DFT results

Within r2SCAN on HSE06 geometries, the Si–vacancy complex (Si_As–V_As) in ZB gallium monoarsenide (charge -1, spin 1/2, about C1 symmetry, nucleus: As with 4 Ga at 2.44 to 2.48 Å, 2.48 Å from the atom with the most spin) (remark: this charge is never the stable one) is found to have a ⁷⁵As nuclear quadrupole coupling constant of 28.8 MHz and a N↑ − N↓ in the atom's Voronoi cell of 0.060 electrons.